DFT results

1. amorphous In-Ga mixed oxide with a molar In-to-Ga ratio of 1:1, O atom (bonded to 1 In and 2 Ga; 3.63 Å from the defect) at an O vacancy (charge 0; the missing O was bonded to 3 In and 1 Ga; nearest metals Ga at 1.8 Å, In at 1.8 Å, In at 2.2 Å, In at 2.5 Å and Ga at 3.3 Å): LAK on r2SCAN geometries (remark: such values missed their lab check; a learned potential made the glass) ¹⁷O NMR quadrupolar coupling parameter C_Q 4.88 MHz
2. dissociation of adsorbed CNH2 into adsorbed CNH and H on the Al/Sc-terminated Al3Sc(111) surface: rev-vdW-DF2 (remark: this method missed its lab check) ETS − EIS, with the adsorbed reactant as initial state 1.14 eV
3. bare Ru(0001) slab, reaction [C4H9S]* + Ru(chd)(CO)3 → [C4H9S]Ru(chd)(CO)2* + CO (Ru(chd)(CO)3 = tricarbonyl(1,3-cyclohexadiene)ruthenium) at a full inhibitor layer of butanethiol (bound by BuSH → C4H9S* + ½ H2; 5.7 per nm²), 1.57 nm² cell: optB88-vdW//r2SCAN+rVV10 (remark: not checked against measurements; from a constrained structure, not a true saddle) transition-state energy relative to the separated reactants 5.81 eV, ETS − EIS, with the adsorbed state as initial state (IS) 6.42 eV
4. MoO(HCl)(NH)Cl bound to the (001) face of β-Mo2N terminated by both molybdenum and nitrogen: r2SCAN+rVV10//rev-vdW-DF2 (remark: the same calculation in rev-vdW-DF2 missed its lab check; some starts fell apart, so it may be short-lived) energy of formation from Mo(s), HCl(g), NH3(g), H2O(g) and H2(g) -3.59 eV
5. [WO(O2)2(OH)(H2O)]- (solvent: water), distorted pentagonal bipyramidal, singlet, ligand bound by 4 O; ligand, in any protonation state: peroxide: ωB97M-V/SMD//B3LYP-D4 with no outer waters lowest Wiberg bond order from W to the ligand's O 0.65, highest Wiberg bond order from W to the ligand's O 0.68, tungsten–oxo Wiberg bond order (WBO) 1.72, W–OH Wiberg bond index 0.69, Wiberg bond index for W–O(aqua) 0.15
6. amorphous In-Ga-Zn oxide (In:Ga:Zn = 2:1:3), H atom (neighbours Ga at 1.58 Å (which has 3 O), Ga at 1.97 Å (5 O); nearest O at 2.42 and 2.56 Å) at interstitial H (charge -1; as H on metal; nearest metals Ga at 1.6 Å, Ga at 2.0 Å, Zn at 2.6 Å, Zn at 3.1 Å and In at 3.3 Å): LAK on r2SCAN geometries (remark: such values missed their lab check, which had only other elements; a learned potential made the glass; usually not the lowest form at this charge) C_Q(²H) 0.095 MHz, quadrupolar asymmetry 0.04
7. an O vacancy with added 2 H near the interface of amorphous SiO2 on amorphous InGaZnO4 (model 2), 2.3 Å into the amorphous InGaZnO4 from interface 1: DFT-r2SCAN (remark: one site in one model; the defect moves or rebonds away from this site; an unsure charge correction; a lower structure may be missing; the passivant doesn't stay bonded at the defect; its depth differs with its charge; not checked against measurements) Eb relative to 2 free H atoms (positive if bound), EF at the VBM of a-InGaZnO4 9.22 eV, Eb relative to 2 free H atoms (positive if bound), EF at midgap of a-InGaZnO4 7.71 eV, energy required to remove 2 H as free atoms, with EF at the CBM of amorphous InGaZnO4 6.20 eV
8. a shorted capacitor of wurtzite Al0.67Sc0.33N (0001) between Rh(110) electrodes, 8 cation planes thick, ordered alloy with zigzag chains of the rarer cation, fcc Rh strained to fit the film, abrupt single-domain model: LDA on r2SCAN+rVV10 geometries (remark: the same calculation in r2SCAN+rVV10 missed its lab check; the electrode is strained by up to 5.0%; includes any change in the interface's bonding) ΔφBn on switching P from pointing toward the electrode to pointing away from it 0.83 eV
9. monoclinic (P21/c) ZrO2 with Al on 12.5% and Ge on 6.25% of cation sites and compensating vacancies on 3.12% of O sites, stress-free, one quasi-random Zr26Al4Ge2O62 cell: DFT-HSE06 (remark: not checked against measurements) tr(ε∞)/3 4.26
10. 3C polytype of SiC (F-43m) with phosphorus substituting for 6.25% of the carbon at a dopant density of 3.0×10²¹ cm⁻³, periodic array of neutral dopants, at the undoped r2SCAN lattice, no spin-orbit coupling: HSE06 on r2SCAN geometries (remark: not checked against measurements) Fermi level relative to the conduction band minimum in the rigid-band model of the undoped host with the same number of electrons 0.983 eV, electronic density of states at EF from the undoped band structure, rigidly filled with the same number of conduction electrons 5.4e+21 per eV per cm³
11. monoclinic HfO2, point defect Ir_i, in its lowest form at each charge: DD-r2SCAN (remark: the supercell may bias an open shell's anisotropy; not checked against measurements) slope of defect formation energy vs. (001) biaxial tensile strain, charge state +2, Fermi level at VBM -169 meV/%, formation energy change per unit tensile strain under [100] uniaxial stress, q = +2, EF at the valence band maximum -41 meV/%
12. bare W(110), reaction [C4H7O]* + Mo(CO)6 → [C4H7O]Mo(CO)5* + CO at a full inhibitor layer of butanal (bound by butanal → C4H7O* + ½ H2; 4.0 per nm²), 1.48 nm² cell, gas at 10 Pa: transition-state theory on optB88-vdW//r2SCAN+rVV10 (remark: not checked against measurements; from a constrained structure, not a true saddle; the separated products may be too high; with estimated vibrations) log10 of the site-normalised net rate (s⁻¹) at 150 °C, parallel reactions not considered -19.7, log10 of the site-normalised net rate (s⁻¹) at 250 °C, parallel reactions not considered -16.4, log10 of the site-normalised net rate (s⁻¹) at 350 °C, parallel reactions not considered -14.2
13. monolayer GeSe (SnS type), at -2% strain along the armchair axis with the other axis held, uniform polarization reversal at fixed lattice: DFT-PBEsol (remark: not checked against measurements) switching barrier Eb 5.97 meV per 4-atom cell
14. free pair of neutral neon atoms, lowest electronic state found: scalar-relativistic r2SCAN gap from the lowest to the next electron configuration found with the atoms 0.45 Å apart 0.15 eV, gap from the lowest to the next electron configuration found with the atoms 0.5 Å apart 0.32 eV, gap from the lowest to the next electron configuration found with the atoms 0.6 Å apart 0.60 eV, gap from the lowest to the next electron configuration found with the atoms 0.7 Å apart 0.84 eV, gap from the lowest to the next electron configuration found with the atoms 1 Å apart 0.10 eV
15. the gas-phase dissociative electron attachment e⁻ + BCl2(OEt) → BCl2⁻ + OEt: r2SCAN-D4//ωB97X-D3(BJ) (remark: not checked against measurements; a structure keeps a stray imaginary mode) reaction threshold energy from thermochemistry at 0 K 4.34 eV
16. InGaZnO4 [No. 10], nearest-neighbor F_i–F_O pair, Ga and Zn ordered in rows, charge +1, spin 1/2, on the O site with 2 Ga and 2 Zn at a mean 1.99 Å, about C1 symmetry, nucleus: Ga with 5 O at 1.89 to 2.09 Å, 3.5 Å from the atom with the most spin: PBEsol on HSE06 geometries N↑ − N↓ in the atom's Voronoi cell 0.000 electrons
17. cubic zinc-blende GaN with 25% of the cations substituted by In, stress-free, one quasi-random Ga36In12N48 cell: DFT-PBEsol (remark: not checked against measurements) relative energy (wurtzite phase = 0) 15.8 meV per formula unit
18. gas-phase dissociative ionization e⁻ + InF3(thf) → InF2(thf)⁺ + F + 2 e⁻, thf: tetrahydrofuran: PBE0-D3(BJ)//ωB97X-D3(BJ) (remark: not checked against measurements) reaction threshold energy from thermochemistry at 0 K 11.82 eV
19. benzotriazole adsorbed on α-quartz SiO2(0001) with 9.7 geminal silanols per nm², coverage 0.70 per nm², intact: ωB97M-V//r2SCAN+rVV10 (remark: the same calculation in r2SCAN+rVV10 missed its lab check) adsorption energy E_ads (negative = exothermic) -0.81 eV
20. reaction Al(C2H5)2* + RhF6* → Al(C2H5)2F* + RhF5* on the Al/Rh-terminated RhAl(110) surface: rev-vdW-DF2 (remark: this method missed its lab check; only an estimate, as no saddle converged; the top lies below the separated reactants or products) activation barrier with respect to the separately adsorbed reactants -1.09 eV
21. regular Si-O bond near the interface of nitrided SiO2 on Si(001), 0.9 Å into the amorphous SiO2 from interface 1, total charge 0, reaction: among the atoms of Si-O + H2, a step that breaks H-H and forms Si-H and O-H: r2SCAN+rVV10 (remark: one path at one site in one model; a more direct path may be much lower; a higher saddle may be missing; not checked against measurements) saddle-point energy relative to the neutral site and H2 at infinite separation 2.82 eV
22. SiC [No. 186], B dopant on the C sublattice at the Si core of the 90° Shockley partial on the basal plane, 4H polytype, Burgers vector 1/3⟨1-100⟩, line along ⟨11-20⟩, glide plane (0001), core structure: glide set, with the double-period reconstruction, one defect per 12.3 Å of line: DFT-r2SCAN (remark: this method missed its lab check in Si) segregation energy to the dislocation for charge state -1, sign chosen so that positive means attraction 0.94 eV, segregation energy to the dislocation for charge state +1, sign chosen so that positive means attraction 2.82 eV, segregation energy to the dislocation for charge state 0, sign chosen so that positive means attraction 1.50 eV
23. clean (110) surface of NiAl, C atom (bonded to H and 2 C, and to Ni of the surface; one of 4 alike) of intact adsorbed CpH, coverage 1.08 per nm²: RPBE ΔSCF on r2SCAN+rVV10 geometries (remark: its lab check passed, but had no case like this) BE(C 1s) relative to the Fermi edge with single-line experimental calibration 284.23 eV
24. *MoO(OH)I2 → *MoO2I2 + *H over Mo(110): harmonic transition-state theory on RPBE//rev-vdW-DF2 log10 of the rate constant of the forward reaction in s⁻¹ at 200 °C 8.6, log10 of the rate constant of the forward reaction in s⁻¹ at 300 °C 9.3, log10 of the rate constant of the forward reaction in s⁻¹ at 400 °C 9.8, 300 °C reverse rate constant per site at unit coverages, log10(k/s⁻¹) -0.4
25. alpha-Al2O3 [R-3c], As on O's site, in its lowest form at each charge: DFT-r2SCAN (remark: not checked against measurements) relaxation volume of the defect with charge 0 19.8 Å3
26. polar orthorhombic ZrO2 (space group Pca2₁), (111) film at +1% biaxial strain: DFT (LDA) (remark: not checked against measurements) unit-cell dimension a 5.237 Å, b 5.035 Å, c 5.046 Å
27. 2H-WS2 [No. 194], point defect Mo_W: DFT-HSE06 single stable charge state of the dopant 0.00 e
28. the gas-phase dissociative electron attachment e⁻ + EtPO3H2 → CH3CH2PO2OH⁻ + H, parent molecule: ethylphosphonic acid: CCSD(T)//ωB97X-D3(BJ) (remark: not checked against measurements) reaction threshold energy from thermochemistry at 0 K 0.81 eV
29. reaction SiF* + H* → HF* + Si* on Si-terminated MnP-type RhSi(011) (axes b < a < c): harmonic transition-state theory on r2SCAN+rVV10//rev-vdW-DF2 (remark: the same calculation in rev-vdW-DF2 missed its lab check on barriers) log10 k_fwd (s⁻¹ per site, unit coverages) at 200 °C -7.8, log10 k_fwd (s⁻¹ per site, unit coverages) at 300 °C -4.1, log10 k_fwd (s⁻¹ per site, unit coverages) at 400 °C -1.6, 300 °C reverse rate constant per site at unit coverages, log10(k/s⁻¹) 7.2
30. amorphous In-Zn mixed oxide with a molar In-to-Zn ratio of 1:2, O atom (bonded to 3 In and 1 Zn; 3.12 Å from the defect) at an O vacancy holding one H (charge +1; as H on metal; the missing O was bonded to 2 In and 2 Zn; nearest metals Zn at 1.9 Å, In at 2.1 Å, In at 2.3 Å, Zn at 2.9 Å and Zn at 3.5 Å): DFT-r2SCAN (remark: not checked against measurements; a learned potential made the glass; without the cell's charged background, about 0.2 eV higher per unit of positive charge; with the core hole its sign may differ) O 1s BE shift (initial state only) vs. mean O BE of the defect-free film 0.17 eV, initial-state O 1s core-level binding energy shift relative to the same atom in the defect-free structure 0.22 eV
31. CHCHCCHC/Ni(111): rev-vdW-DF2 (remark: this method missed its lab check) formation energy relative to CH4(g) and H2(g) 5.66 eV
32. ZrCl3 [No. 193]: optB88-vdW//rev-vdW-DF2 (remark: not checked against measurements; has imaginary modes; open d shells are described poorly without a U) Gibbs free energy of formation at 200 °C from solid Zr and Cl2 gas at 1 bar (harmonic approximation) -1.715 eV atom⁻¹, Gibbs free energy of formation at 300 °C from solid Zr and Cl2 gas at 1 bar (harmonic approximation) -1.658 eV atom⁻¹, Gibbs free energy of formation at 400 °C from solid Zr and Cl2 gas at 1 bar (harmonic approximation) -1.602 eV atom⁻¹